First-principles data

HfO2(-111) (monoclinic, hydroxylated, 2.3 terminal OH nm⁻² + 2.3 bridging OH nm⁻²), surface Hf atom (bonded to 5 O, and to O of the adsorbate; 1.5 Å below the adsorbate-free surface's top heavy atom) beside intact adsorbed MeCHO, coverage 0.76 × 10¹⁴ cm⁻² by r2SCAN+rVV10 (remark: a bond of the surface opens) -> minimum Hf–O bond length 2.07 Å, longest Hf–O bond length 2.15 Å, r(Hf_surf–O_ads) 2.03 Å